## hexagonal Zr$_4$InB$_2$Se in P$\bar{6}$m2, No. 187
HSE06 results
remark: doubtful: it includes the strain energy of another functional's geometry
ΔE$_f$: -0.90 eV/atom

## trigonal TiRu$_2$MoN$_4$ in P3m1, No. 156
BLYP results
electronic density of states near the Fermi level (within about 0.2 eV): 0.739 states/eV per atom

## LaZn4Pd in F-43m
HISS results
volume per atom: 18.0 Å3/atom

## tetragonal ScZr$_2$MgN in P4/mmm, No. 123
HSE06 results
lowest Γ-point phonon frequency excluding acoustic modes (imaginary reported as negative): 192.0 cm⁻¹

## cubic Pd$_7$Ir in Fm$\bar{3}$m, No. 225
MACE-MPA-0 (machine-learned potential) results
bulk modulus B: 173 GPa

## Ti2CoSi in F-43m
LDA results
θ$_D$ from elastic constants: 416.9 K

## HgMoO4 in C2/c, -2.4% biaxial strain in the (100) plane
r2SCAN results
static ε$_r$: 12.3

## trigonal ordered In$_{0.5}$Ga$_{0.5}$Sb in P3m1, No. 156
PBEsol results
lowest Γ-point phonon frequency excluding acoustic modes (imaginary reported as negative): 31.52 cm⁻¹
Tr(κ$_L$)/3 at 300 K: 9.341 W/mK
lattice thermal conductivity κ$_⊥$ (normal to c) at 300 K: 9.840 W/mK
c-axis lattice thermal conductivity at 300 K: 8.343 W/mK
κ$_l$,avg (300 K, no isotope scattering): 9.422 W/mK
observed: In0.5Ga0.5Sb (alloy, F-43m): thermal conductivity = 0.053 W/(cm K) (polycrystal, 300 K)

## trigonal ordered Hf$_{0.5}$Ti$_{0.5}$SnC$_2$ in P3m1, No. 156, -1% (11$\bar{2}$0) biaxial strain
DD-RSH-CAM+SOC results
computed direct gap E$_g$,dir: 2.037 eV

## trigonal SrIr$_2$O$_6$ in P$\bar{3}$1m, No. 162, shear strain of +3.6% between the [11$\bar{2}$0] and [1$\bar{1}$00] directions
SevenNet-0 (machine-learned potential) results
remark: without LO-TO splitting
highest-frequency Γ mode without LO–TO splitting: 559 cm⁻¹

## tetragonal ordered Sr$_{0.75}$Ca$_{0.25}$S in P4/mmm, No. 123
MACE-MPA-0+D3(BJ) (machine-learned potential) results
ΔE$_f$: -2.30 eV/atom

## tetragonal ordered Sr$_{1.5}$Ca$_{0.5}$Cu in P4/mmm, No. 123
r2SCAN results
theoretical density: 3.557 g/cm3
mean nearest-neighbour (NN) spacing: 3.345 Å
a-axis lattice constant: 3.810 Å
cell length c: 13.83 Å
mean distance d$_{avg}$ of the 8 nearest atoms from the Cu site: 3.268 Å

## trigonal CaAl$_2$Ge$_2$O$_8$ in P$\bar{3}$, No. 147
mTASK results
remark: doubtful
directionally averaged hole effective mass (harmonic mean): 5.841 m0

## RbCsSc2Te4 in P-6m2
r2SCAN results
theoretical density: 4.823 g/cm3
mean nearest-neighbour (NN) spacing: 3.155 Å
a-axis lattice constant: 4.339 Å
cell length c: 17.29 Å
mean distance d$_{avg}$ of the 3 nearest atoms from the Te site: 2.973 Å

## trigonal ordered In$_{0.25}$Al$_{0.75}$Sb$_{0.25}$As$_{0.75}$ in P3m1, No. 156, fixed GaAl$_3$SbAs$_3$ cell
PBEsol results
remark: without LO-TO splitting
highest-frequency Γ mode without LO–TO splitting: 392 cm⁻¹

## rhombohedral Li$_2$TeI$_6$ in R$\bar{3}$, No. 148
rVV10 results
lowest Γ-point phonon frequency excluding acoustic modes (imaginary reported as negative): 47.43 cm⁻¹